Calculated properties

According to r²SCAN, orthorhombic CuPtPS$_{2}$ [Cmc2$_{1}$] has a rms displacement along one axis at 298 K (Cu) of 0.098 Å, a rms displacement along one axis at 298 K (Pt) of 0.057 Å, a rms displacement along one axis at 298 K (P) of 0.063 Å and a rms displacement along one axis at 298 K (S) of 0.072 Å.
At the r²SCAN level, triclinic bismuth oxide Bi$_{4}$O$_{7}$ [P$\bar{1}$] shows a rms displacement along one axis at 298 K (Bi) of 0.086 Å and a rms displacement along one axis at 298 K (O) of 0.113 Å.
According to r2SCAN+rVV10, orthorhombic cesium palladium arsenide Cs$_{2}$PdAs$_{2}$ [Cmcm] has a rms displacement along one axis at 298 K (Cs) of 0.165 Å, a rms displacement along one axis at 298 K (Pd) of 0.136 Å and a rms displacement along one axis at 298 K (As) of 0.144 Å.
According to r²SCAN, Gd3MgAlS7 [P63] has a rms displacement along one axis at 298 K (Gd) of 0.090 Å, a rms displacement along one axis at 298 K (Mg) of 0.089 Å, a rms displacement along one axis at 298 K (Al) of 0.087 Å and a rms displacement along one axis at 298 K (S) of 0.088 Å.